Formula & Symmetry & Case & Theory & Minimum O–B interatomic distance in charge state +1 [Å] & O off-site displacement, q = +1 [Å] & Minimum O–B interatomic distance in charge state 0 [Å] & O off-site displacement, q = 0 [Å] & Minimum O–B interatomic distance in charge state -1 [Å] & O off-site displacement, q = -1 [Å] \\
\hline
zincblende BP & #216 & O at the P position (OP) & DD-RSH-CAM & 1.67 & 0.34 & 1.63 & 0.42 & 1.46 & 0.54 \\